Computed values

| compound | symmetry | functional | remark | VMo–VMn mixing energy (Pm-3m endmembers as reference) [meV atom⁻¹] |
|---|---|---|---|---|
| V$_{4}$Mn$_{3}$Mo | Im-3m | LDA (VWN) | doubtful: it includes the strain energy of another functional's geometry | 216.8 |
| V$_{2}$MnMo | P4/mmm | rMS-RPBEl | doubtful: it includes the strain energy of another functional's geometry | 71.01 |